Computed values

the gas-phase dissociative electron attachment e⁻ + Ti(C5Me5)(OMe) → Ti(C5Me5) + OCH3⁻; ωB97M-V//ωB97X-D3(BJ) (remark: not checked against measurements; a ground state's spin is unsure); thermochemical threshold at 0 K 3.52 eV
W (110), bare, reaction Hf(NMe2)4 → Hf(NMe2)3* + NMe2* (Hf(NMe2)4 = tetrakis(dimethylamido)hafnium) at a full inhibitor layer of methanethiol (bound by MeSH → CH3S* + ½ H2; 8.1 per nm²), A = 1.48 nm², P = 10 Pa; transition-state theory on r2SCAN+rVV10 (remark: not checked against measurements; from a constrained structure, not a true saddle; with estimated vibrations); base-10 logarithm of the Arrhenius A factor for reaction from the adsorbed precursor state in s⁻¹ at 250 °C 8.2; log10[k(250 °C)/s⁻¹] for the adsorbed precursor state reacting -43.7
As-for-Sn substitution in a freestanding 1T-phase SnS2 monolayer; DFT-HSE06 (remark: the defect holds the carrier little better than the perfect sheet does; such values missed their lab check); (+2/+1) level relative to the valence band maximum -0.54 eV; (+2/+1) level's depth below the conduction band minimum 3.07 eV; Fermi-level position of the +2/+1 charge-state transition, with the vacuum level as zero -7.99 eV
AlN (P63mc), ordered alloy with Sn on 1 of 8 Al sites, wurtzite structure, neutral Al7SnN8 cell of symmetry P3m1, in shear on (10-10) along [-12-10], other stresses relaxed; DFT-r2SCAN (remark: not checked against measurements; run without spin, though a magnetic state lies lower at the highest stress; earlier instabilities weren't tested); theoretical shear strength at the first true-stress peak 17.9 GPa; γ_eng at τ_peak 24.5 %; ideal shear strength change (τ_alloy − τ_host)/τ_host -10.2 %